Simulation summary

According to DFT-r2SCAN, Se substituting for S in PtSbS in P213 (1 in 8) has a density of states within about 0.4 eV of the Fermi level of 0.402 states/eV per atom. At the PET-OMat-S (machine-learned potential) level, Y8Al in I4/mmm shows a volume of 30.2 Å³ per atom. According to DFT-HSE06, the VRu<sub>3</sub>(10-10) surface in P6<sub>3</sub>/mmc (thickness t = 14.0 Å) has a computed band gap of 0.00 eV. At the DFT-PBEsol level, the Sr<sub>2</sub>Fe<sub>2</sub>OSe<sub>2</sub>F<sub>2</sub>(100) surface in I4/mmm (thickness t = 4.0 Å) shows a surface energy of 0.58 J/m².